Computed values

With r2SCAN+rVV10 with HSE06 band edges, we obtain for ScPtSb(110) on a gallium arsenide (110) substrate a band offset VBM(ScPtSb) − VBM(GaAs) of 0.719 eV and a band offset CBM(ScPtSb) − CBM(GaAs) of 0.190 eV.
With r2SCAN+rVV10, we obtain for Cmcm NbB(010) on Pbam Ca2SnO4(010), fit 4 (remark: this method failed a lab check: work of separation) a work of separation of 3.48 J/m².
With r2SCAN+rVV10 with HSE06 band edges, we obtain for Ba₂NF(10-14) on a barium sulfide (100) substrate a band offset VBM(Ba₂NF) − VBM(BaS) of 1.47 eV and a band offset CBM(Ba₂NF) − CBM(BaS) of 0.243 eV.
With r2SCAN+rVV10, we obtain for P6/mmm YCu5(0001) on F-43m CdS(111)B, fit 2 (remark: this method failed a lab check: work of separation) a work of separation of 2.21 J/m².
With r2SCAN+rVV10 with HSE06 band edges, we obtain for a nickel(111)/calcium oxide (110) (rock salt structure) stack a Schottky barrier Φ_n of 2.37 eV.
Calculations on copper(I) bromide (110) on an argon(100) substrate, lattice match 2 with r2SCAN+rVV10 with HSE06 band edges yield a band offset VBM(CuBr) − VBM(Ar) of 5.01 eV and a band offset CBM(CuBr) − CBM(Ar) of -3.22 eV.
Calculations on MgSe₂(100) on a silicon(111) substrate with r2SCAN+rVV10 yield a minimum interfacial distance of 2.27 Å.
With r²SCAN, we obtain for copper(I) tetracyanoborate in P-43m an adhesion work on the Ag(001) surface (r2SCAN meta-GGA) of 0.07 J/m², an interface energy γ_int with the (001) face of silver from r²SCAN of 1.22 J/m² and an adhesion-to-cohesion ratio for contact with silver (001) at the r²SCAN level of 0.03.